- CuAlSn2O6 (R3): r²SCAN cell parameter a 5.259 Å, unit cell dimension c 13.62 Å, ρ 6.473 g/cm³, ⟨d_NN⟩ 1.973 Å, distance from oxygen to the closest atom in its first coordination shell 1.908 Å, longest O–neighbour distance in the first coordination sphere 2.135 Å
- Ag2HgGeS3Te (Cm): r²SCAN cell parameter a 8.342 Å, b 8.043 Å, unit cell dimension c 7.193 Å, ρ 5.924 g/cm³, ⟨d_NN⟩ 2.404 Å, lattice parameter β (conventional cell) 124.1 °
- BaSnS2 (Pm): r²SCAN cell parameter a 4.406 Å, b 4.361 Å, unit cell dimension c 6.133 Å, ρ 4.671 g/cm³, ⟨d_NN⟩ 2.695 Å, lattice parameter β (conventional cell) 105.0 °; vs lab value: BaSnS2 (monoclinic, P21/c): density 4.6298 g/cm³ (X-ray density)
- CdMgS2 (Pmn21), +2.4% uniaxial strain along [001]: r²SCAN cell parameter a 4.039 Å, b 8.075 Å, unit cell dimension c 5.903 Å, ρ 3.464 g/cm³, ⟨d_NN⟩ 2.475 Å, distance from sulfur to the closest atom in its first coordination shell 2.449 Å
- In4PAs2Sb (Pmm2): r²SCAN cell parameter a 4.358 Å, b 8.750 Å, unit cell dimension c 6.156 Å, ρ 5.388 g/cm³, ⟨d_NN⟩ 2.629 Å
- Mg2ZrN2 (P-3m1): r²SCAN cell parameter a 3.197 Å, unit cell dimension c 7.731 Å, ρ 4.074 g/cm³, ⟨d_NN⟩ 2.238 Å, distance from magnesium to the closest atom in its first coordination shell 2.238 Å, longest Mg–neighbour distance in the first coordination sphere 2.238 Å
- Y10PN (P2/m): r²SCAN cell parameter a 6.409 Å, b 3.642 Å, unit cell dimension c 15.21 Å, ρ 4.417 g/cm³, ⟨d_NN⟩ 3.043 Å, lattice parameter β (conventional cell) 98.55 °
- Ag5Sn (P2/m): r²SCAN (remark: doubtful: the k-mesh, or the interpolation on it, may be too coarse) cell parameter a 4.240 Å, b 4.271 Å, unit cell dimension c 6.413 Å, ⟨d_NN⟩ 2.902 Å